Calculated properties

Formula, Space group, System, Method, Result
6R-CaSi2, R-3m, -, r2SCAN, weighted surface energy of the Wulff shape 0.89 J/m^2; percentage of total facet area from the dominant form in the equilibrium morphology 51 %; particle flatness (Wulff model) 1; elongation of the crystal's equilibrium form 1.1; sphericity of the Wulff shape 0.93; formation energy ΔEf for a 5 nm crystallite -0.274 eV/atom
rosiaite (lead metaantimonate), -, face: (0 0 1), r2SCAN, weighted surface energy of the Wulff shape 0.72 J/m^2; percentage of total facet area from the dominant form in the equilibrium morphology 41 %; particle flatness (Wulff model) 2.3; elongation of the crystal's equilibrium form 1; sphericity of the Wulff shape 0.84; formation energy ΔEf for a 5 nm crystallite -1.458 eV/atom
double perovskite barium magnesium tungstate, Fm-3m, -, r2SCAN, weighted surface energy of the Wulff shape 1.20 J/m^2; particle flatness (Wulff model) 1; elongation of the crystal's equilibrium form 1; sphericity of the Wulff shape 0.96; formation energy ΔEf for a 5 nm crystallite -2.885 eV/atom
SnMo6Se8 Chevrel phase, -, -, r2SCAN, weighted surface energy of the Wulff shape 0.35 J/m^2; percentage of total facet area from the dominant form in the equilibrium morphology 67 %; particle flatness (Wulff model) 1; elongation of the crystal's equilibrium form 1; sphericity of the Wulff shape 0.89; formation energy ΔEf for a 5 nm crystallite -0.509 eV/atom
Si4 Sr1 Y4, Pmmn, -, r2SCAN, weighted surface energy of the Wulff shape 0.59 J/m^2; percentage of total facet area from the dominant form in the equilibrium morphology 58 %; particle flatness (Wulff model) 2.59; elongation of the crystal's equilibrium form 1.3; sphericity of the Wulff shape 0.74; formation energy ΔEf for a 5 nm crystallite -0.606 eV/atom
Ca1 S4 Tm2, Imma, -, r2SCAN, weighted surface energy of the Wulff shape 0.60 J/m^2; percentage of total facet area from the dominant form in the equilibrium morphology 68 %; particle flatness (Wulff model) 1.05; elongation of the crystal's equilibrium form 1.34; sphericity of the Wulff shape 0.85; formation energy ΔEf for a 5 nm crystallite -2.278 eV/atom
Ni2Ga3, P-3m1, face: (0 0 1), r2SCAN, weighted surface energy of the Wulff shape 1.41 J/m^2; particle flatness (Wulff model) 1; elongation of the crystal's equilibrium form 1.12; formation energy ΔEf for a 5 nm crystallite -0.268 eV/atom; proportion of the equilibrium crystal habit covered by {0001} faces 7 %
La1 Te4 Tl1, P4/nbm, face: (0 0 1), r2SCAN+rVV10, weighted surface energy of the Wulff shape 0.41 J/m^2; percentage of total facet area from the dominant form in the equilibrium morphology 36 %; particle flatness (Wulff model) 1.71; elongation of the crystal's equilibrium form 1; sphericity of the Wulff shape 0.89; formation energy ΔEf for a 5 nm crystallite -0.784 eV/atom
scheelite-type yttrium orthovanadate, I41/a, -, r2SCAN, weighted surface energy of the Wulff shape 1.02 J/m^2; particle flatness (Wulff model) 1.28; elongation of the crystal's equilibrium form 1; sphericity of the Wulff shape 0.94; formation energy ΔEf for a 5 nm crystallite -3.174 eV/atom
Na2BaSnTe4, I-42m, face: (0 0 1), r2SCAN+rVV10, weighted surface energy of the Wulff shape 0.41 J/m^2; percentage of total facet area from the dominant form in the equilibrium morphology 33 %; particle flatness (Wulff model) 1.01; elongation of the crystal's equilibrium form 1; sphericity of the Wulff shape 0.94; formation energy ΔEf for a 5 nm crystallite -0.949 eV/atom
barium disilicate, Pmn21, -, r2SCAN, weighted surface energy of the Wulff shape 0.90 J/m^2; percentage of total facet area from the dominant form in the equilibrium morphology 49 %; particle flatness (Wulff model) 2.16; elongation of the crystal's equilibrium form 1.04; sphericity of the Wulff shape 0.81; formation energy ΔEf for a 5 nm crystallite -3.048 eV/atom
Br1 C1 Gd2, R-3m, -, r2SCAN, weighted surface energy of the Wulff shape 0.66 J/m^2; percentage of total facet area from the dominant form in the equilibrium morphology 46 %; particle flatness (Wulff model) 2.33; elongation of the crystal's equilibrium form 1; formation energy ΔEf for a 5 nm crystallite -0.976 eV/atom
lithia, Fm-3m, -, r2SCAN, weighted surface energy of the Wulff shape 0.66 J/m^2; percentage of total facet area from the dominant form in the equilibrium morphology 100 %; particle flatness (Wulff model) 1; elongation of the crystal's equilibrium form 1; sphericity of the Wulff shape 0.85; formation energy ΔEf for a 5 nm crystallite -1.936 eV/atom
Na1 S2 Tm1, R-3m, face: (0 0 1), r2SCAN, weighted surface energy of the Wulff shape 0.54 J/m^2; percentage of total facet area from the dominant form in the equilibrium morphology 84 %; particle flatness (Wulff model) 1.13; elongation of the crystal's equilibrium form 1; sphericity of the Wulff shape 0.84; formation energy ΔEf for a 5 nm crystallite -2.051 eV/atom
tetragonal YOCl, P4/nmm, face: (0 0 1), r2SCAN, weighted surface energy of the Wulff shape 0.37 J/m^2; percentage of total facet area from the dominant form in the equilibrium morphology 68 %; particle flatness (Wulff model) 5.09; elongation of the crystal's equilibrium form 1; sphericity of the Wulff shape 0.62; formation energy ΔEf for a 5 nm crystallite -3.348 eV/atom
Eu1 F3 Li1, Pm-3m, -, r2SCAN, weighted surface energy of the Wulff shape 0.56 J/m^2; particle flatness (Wulff model) 1; elongation of the crystal's equilibrium form 1; sphericity of the Wulff shape 0.92; formation energy ΔEf for a 5 nm crystallite -3.636 eV/atom
rhombohedral aluminium carbide, -, -, r2SCAN, weighted surface energy of the Wulff shape 1.47 J/m^2; percentage of total facet area from the dominant form in the equilibrium morphology 60 %; particle flatness (Wulff model) 1.24; elongation of the crystal's equilibrium form 1; sphericity of the Wulff shape 0.84; formation energy ΔEf for a 5 nm crystallite -0.069 eV/atom
NiAs-type barium monoxide, -, -, r2SCAN, weighted surface energy of the Wulff shape 0.67 J/m^2; percentage of total facet area from the dominant form in the equilibrium morphology 42 %; particle flatness (Wulff model) 1; elongation of the crystal's equilibrium form 1; sphericity of the Wulff shape 0.95; formation energy ΔEf for a 5 nm crystallite -2.635 eV/atom
Ba1 Ni1 O5 Y2, Immm, -, r2SCAN, weighted surface energy of the Wulff shape 1.16 J/m^2; particle flatness (Wulff model) 1.01; sphericity of the Wulff shape 0.93; formation energy ΔEf for a 5 nm crystallite -2.929 eV/atom
Ga1 Hf2 N3, R-3m, -, r2SCAN, weighted surface energy of the Wulff shape 0.62 J/m^2; percentage of total facet area from the dominant form in the equilibrium morphology 64 %; particle flatness (Wulff model) 4.3; elongation of the crystal's equilibrium form 1; formation energy ΔEf for a 5 nm crystallite -1.256 eV/atom